Task: estimate the DFT (PBEsol) result for Pt5 Sn1 (C2/m).
Answer: elastic Debye temperature θ<sub>D</sub> 214.7 K

Q: What does DFT (PBEsol) give for YPdAg4 (R3m)?
A: The frequency of the lowest Γ-point optical mode (negative values denote imaginary frequencies) is 39.97 1/cm.

Task: estimate the DFT (PBEsol) result for ordered MgSe<sub>0.5</sub>Te<sub>0.5</sub> (I-42d) (+2.4% biaxial strain in the (001) plane).
Answer: low-frequency dielectric constant 7.9

Task: estimate the HSE06 hybrid DFT result for TlInS (P3m1).
Answer: theoretical band gap 0.00 eV

Task: estimate the r2SCAN meta-GGA result for Ag2 F5 Sc1 (Immm).
Answer: longest F–neighbour distance in the first coordination sphere 2.011 Å

Q: What does PET-OMat-S (machine-learned potential) give for Cd1 N2 Si1 (R-3m)?
A: The volume per atom is 16.0 A^3/atom.

Task: estimate the HSE06 hybrid DFT result for In2 Ru3 W1 (P4/mmm) (remark: without LO-TO splitting).
Answer: ω<sub>max</sub>(Γ) 219 1/cm

Task: estimate the r2SCAN meta-GGA result for Ag1 Cs2 F6 Pb1 (Fm-3m) (remark: without LO-TO splitting).
Answer: ω<sub>max</sub>(Γ) 314 1/cm